Computed values

RPBE gives Co diffusion along the Σ13 (431)[-111] symmetric tilt grain boundary in fcc Cu (remark: the same calculation in r2SCAN missed its lab check) an Arrhenius activation energy for diffusion along [-111], including any point-defect formation term of 1.24 eV and an Arrhenius activation energy for diffusion along [2-57], including any point-defect formation term of 1.24 eV.
PBEsol ΔSCF on r2SCAN geometries gives the H interstitial adjacent to a S dopant on an O site in monoclinic hafnium dioxide (charge +3, on the O site with 3 Hf at 2.04 to 2.14 Å, atom: S with 1 O at 1.70 Å and 4 Hf at 2.50 to 3.23 Å, part of the defect) (remark: such values missed their lab check, which had only other elements) a S 2p core-level binding energy shift relative to substitutional S on the O site in charge state 0 of 3.31 eV.
PBEsol gives non-polar orthorhombic (Pbcn) Hf0.5Zr0.5O2 with Y on 6.25% of the cation sites and Ta on 6.25% of the cation sites (clamped to the polar phase's (001) plane at -2% biaxial strain, in its own lowest orientation, one quasi-random Hf14Zr14Y2Ta2O64 cell) (remark: not checked against measurements) a shortest lattice parameter of the pseudocubic cell of 4.943 angstrom, an intermediate pseudocubic lattice parameter of 5.142 angstrom and a maximum pseudocubic lattice parameter of 5.730 angstrom.
rev-vdW-DF2 predicts that the band of the Ru-O stretch of OH bonded to Ru (mixed with the skeletal bend at C bonded to O and Ru; skeletal bend at Ru bonded to two C and three O; one mode per cell) at the reacting site after the step O-Ru(C5H5)(CO)2* + H2O → O-Ru(OH)(CO)2* + CpH (earlier: RuCpEt(CO)2 binds at O-H and loses Et as C2H6) on α-cristobalite SiO2(101) with 4.9 single silanols per nm² (1.6 nm² cell) (remark: the product may have lower forms) has an average bond length for the stretching mode of 2.048 angstrom.
r2SCAN predicts that cleavage through a sheet of Si on Ti sites in the (100) plane of TiN (Fm-3m) (2.79 Si per nm² or 1 per 4 primitive cells of the plane, neutral cell, cut between atomic planes 2.12 Å apart, with Ti and N outermost on both sides) has a rigid decohesion energy at an opening of 0.25 Å of 0.496 J/m², a rigid decohesion energy at an opening of 0.37 Å of 0.888 J/m², a rigid decohesion energy at an opening of 0.45 Å of 1.154 J/m², a rigid decohesion energy at an opening of 0.65 Å of 1.762 J/m², a rigid decohesion energy at an opening of 0.9 Å of 2.353 J/m² and a rigid decohesion energy at an opening of 1.4 Å of 3.010 J/m².
RPBE//rev-vdW-DF2 predicts that HCHO adsorbed on Rh(111) already carrying 3.0 PF3 adsorbates per square nanometre (surface cell area 1.01 nm²) (remark: the same calculation in rev-vdW-DF2 missed its lab check on clean surfaces) has a ΔE_ads (negative for stable adsorption) of -0.28 eV and a change in adsorption energy relative to the clean surface (positive = weaker binding) of 0.06 eV.
r2SCAN+rVV10 predicts that the reaction NH2(g) + H* → NH3(g) (abstraction by a radical) at a surface C atom on H-covered diamond(001)-2×1 (1.01 nm² cell) (remark: not checked against measurements) has an adsorption energy of the reactant before it reacts (negative values mean binding) of -0.16 eV, an energy of reaction between isolated reactants and isolated products of -0.24 eV, an energy change from separated reactants to products still adsorbed on the surface of -0.47 eV and an energy of desorption of the gaseous product of 0.24 eV.
RPBE gives a periodically ordered alloy containing 1 Zr_Ru per 16 Ru lattice sites in ruthenium metal (Ru) (P63/mmc) (cell formula Ru15Zr, SG P-6m2, charge 0, tensile axis [0001], other σij = 0) a true stress at 15% tensile strain of 29.2 GPa and a true stress at 17.5% tensile strain of 28.2 GPa.
r2SCAN predicts that diffusion of the pair of substitutional O and a vacancy on N sites along the Σ7 (21-30) twin boundary in WC-type TaN (remark: not checked against measurements) has a point-defect segregation energy from bulk TaN (negative if exothermic) of -4.38 eV.
ωB97M-V/SMD//B3LYP-D4 with 12 explicit outer waters predicts that the aqueous equilibrium [GaBr(H2O)5]²⁺ + Br⁻ ⇌ [GaBr2(H2O)4]⁺ + H2O (remark: this method missed its lab check; the method's mean absolute error on like measurements is 2.5 log units) has a log10 of the stability constant at 25 °C of -4.8 and a standard Gibbs free energy change for the reaction at 25 °C of 27.2 kJ/mol.
HSE06 ΔSCF on r2SCAN+rVV10 geometries gives a C atom (in C9H21O3Ti; bonded to H, O and 2 C; one of 3 alike) of reacted Ti(OiPr)4 (split into C9H21O3Ti (on O and Zr) and C3H7O (on Zr)) on bare m-ZrO2(-111) surface (adsorbed at an areal density of 0.56/nm²) (remark: its lab check passed, but had no case like this; other products may be lower) a C 1s BE (vs. E_vac of the adsorbate-free surface, one-point calibration to experiment) of 291.64 eV.
r2SCAN+rVV10 predicts that one N2 molecule in amorphous Si40O70 (SiOₓ, x = 1.75) (at one cell's bottleneck, in a ring of 7 Si and 7 O atoms, centred 1.96 Å from the nearest atom of the undisturbed glass, closest contact N to O 2.54 Å) (remark: the glass is a bond-switching model) has a hop length d over the migration barrier of 9.1 angstrom, a max net atomic shift over the hop (glass atoms only) of 0.0 angstrom, a single-hop migration barrier from the shallower site (coarser settings) of 1.23 eV and a ΔE‡ for that one hop from the deeper to the shallower site (coarser settings) of 1.29 eV.
r2SCAN predicts that a periodically ordered alloy containing 1 S_P per 8 P lattice sites in indium(III) phosphide (InP) (F-43m) (cell formula In8P7S, SG F-43m, charge 0, tensile axis [111], other σij = 0) has a strain energy at 1% tensile strain of 0.6 meV/atom, a strain energy at 2.5% tensile strain of 3.8 meV/atom, a strain energy at 5% tensile strain of 15.6 meV/atom, a strain energy at 7.5% tensile strain of 35.7 meV/atom, a strain energy at 10% tensile strain of 63.1 meV/atom and a strain energy at 12.5% tensile strain of 96.6 meV/atom.
rev-vdW-DF2 predicts that the band of the skeletal bend at N bonded to two C, Hf and Ir (mixed with the Hf-N stretch of N bonded to two C, Hf and Ir; the higher in wavenumber of 2 such; one mode per cell) at the reacting site after the step Hf(NMe2)4 → Hf(NMe2)3* + NMe2* on bare Ir(111) (1.0 nm² cell) (remark: such values missed their lab check in r2SCAN+rVV10; the product may have lower forms) has a harm. freq. of 525 cm⁻¹.
r2SCAN on r2SCAN+rVV10 geometries gives the reaction Ge-Ge + H2S → Ge-SH + H-Ge of one molecule with one Ge-Ge bond in amorphous GeSe (at one 2.72 Å bond picked as typical, with the attacked Ge bonded to 2 Se and 1 Ge, and the leaving Ge to 2 Se and 2 Ge at angles of 114°, 115° and 127° to the bond) (remark: barely checked against measurements; a learned potential made the glass; other bonds change too; probably about 0.2 eV too low, to judge by coupled cluster on molecules) a transition-state energy above the molecule's lowest state beside the bond of 0.29 eV.
RPBE//r2SCAN+rVV10 gives the etch step *Zn + *OH + HI(g) → *Zn-I + H2O(g) (HI turning OH into H2O) on ZnO(0001) (wurtzite), hydroxylated with 5.6 bridging OH/nm² (1.08 nm² surface cell) (remark: not checked against measurements; a better way to the gas may need less; the polar slab has an unscreened field) a desorption energy E_des of the volatile product of 0.59 eV.